Within optB88-vdW//rev-vdW-DF2, the reaction Ru(Me-amd)2* → Ru(CH3NC(CH3)NCH2)(Me-amd)* + H* on Ru(10-15) (Me-amd: N,N'-dimethylacetamidinate) (remark: the same calculation in rev-vdW-DF2 missed its lab check; the barrier may be far too high, as the path may not begin at the reactant's lowest pose) is found to have a forward activation barrier from the adsorbed reactant of 0.91 eV. the reaction Ir(CH2CHCH2)3* → Ir(CH2CHCH2)2(CH2CCH2)* + H* on Ir(111) precovered with 7.4 O per nm² (1.61 nm² cell) was studied in rev-vdW-DF2 (remark: this method missed its lab check on clean surfaces' barriers; the barrier may be far too high, as the path may not begin at the reactant's lowest pose), where its forward activation barrier from the adsorbed reactant equals 0.77 eV. Within optB88-vdW//rev-vdW-DF2, the reaction Rh(EtCp)(cod)* → Rh(EtCp)* + cod* on Rh(111) precovered with 5.7 CO per nm² (1.57 nm² cell, cod: 1,5-cyclooctadiene) (remark: the same calculation in rev-vdW-DF2 missed its lab check on clean surfaces' barriers; the barrier may be too high, as the path starts above the reactants' lowest state; DFT didn't follow the whole path) is found to have a forward activation barrier from the adsorbed reactant of 1.82 eV. Within rev-vdW-DF2, the dissociation NH3* → NH2* + H* on the Mo(110) surface precovered with 1.1 toluene molecules per nm² (1.75 nm² cell) (remark: this method missed its lab check on clean surfaces' barriers) is found to have a forward activation barrier from the adsorbed reactant of 0.67 eV and a reverse reaction barrier with respect to separately adsorbed products of 1.62 eV.